Computed values

Crystal & Symmetry & Case & Method & Result \\
\hline
Sn$_2$TaSe$_4$Te$_2$ & P3m1 & - & HSE06+D3(BJ) & cell volume per atom 24.7 Å³/atom \\
CdZn$_3$S$_4$ & R3m & under 3 GPa & PET-OMAD-S (machine-learned potential) & minimum optical phonon frequency ω$_{min}$ at the Γ point (imaginary modes negative) 38.38 cm⁻¹ \\